{"formula": "amorphous InGaZnO₄ quenched at 3 K/ps", "case": "O atom (bonded to 3 In; 3.92 Å from the defect) at an O vacancy holding one H (charge +1; as H on metal; the missing O was bonded to 1 In, 1 Ga and 2 Zn; nearest metals Ga at 1.9 Å, Zn at 2.1 Å, Zn at 2.5 Å, In at 2.6 Å and Ga at 3.5 Å)", "xc": "HSE06 on r²SCAN geometries", "remark": "such values missed their lab check; a learned potential made the glass", "¹⁷O QCC (C_Q) [MHz]": 3.65}